First-principles data

aluminum nitride (AlN), Al self-interstitial (Al_i), charge 0, spin 1/2, about Cs symmetry, nucleus: N with 4 Al at 1.87 to 1.89 Å, 1.89 Å from the atom with the most spin / r²SCAN on HSE06 geometries / ¹⁴N NQCC: 0.45 MHz / spin density integrated over the atom's Voronoi cell: 0.052 electrons